Computed values

[PBE] orthorhombic Hf2YLaO7 in #74, neutral Hf-on-La antisite defect, 44-atom cell (remark: doubtful): total spin magnetic moment of the cell = 0.000 μ_B, maximum local spin moment = 0.000 μ_B
[PBE+D3(BJ)] trigonal WSSe in #164, neutral W vacancy, 24-atom cell (remark: doubtful: the moment doesn't fit the electron count, so bands are partly filled on this k-mesh): total spin magnetic moment of the cell = 1.125 μ_B, maximum local spin moment = 0.161 μ_B